* Ba3BeN2Se (P4/mmm): PBEsol softest optical mode frequency at q = 0 (negative if unstable) -136.4 1/cm
* CaSnO2S (P4mm): SevenNet-l3i5 (machine-learned potential) softest optical mode frequency at q = 0 (negative if unstable) 111.0 1/cm
* La2AsTe (P4/mmm): LDA softest optical mode frequency at q = 0 (negative if unstable) 64.05 1/cm
* Fe5In (P-3m1): PBEsol softest optical mode frequency at q = 0 (negative if unstable) 146.3 1/cm
* CdSnN2 (I-42d), on the lattice of CdGeN2: PBEsol softest optical mode frequency at q = 0 (negative if unstable) 71.26 1/cm
* SrScSn (P4/nmm): PET-OMAD-S (machine-learned potential) softest optical mode frequency at q = 0 (negative if unstable) 76.21 1/cm
* In2Ga2N3As (Pmm2), (010) biaxial strain, ε = +1.2%: r2SCAN softest optical mode frequency at q = 0 (negative if unstable) 64.36 1/cm
* CsRbK2I4 (P2/m): r²SCAN+D3(BJ)-ATM softest optical mode frequency at q = 0 (negative if unstable) 24.73 1/cm, mean electronic dielectric constant ε_∞ 2.727, polarization-averaged long-wavelength refractive index 1.651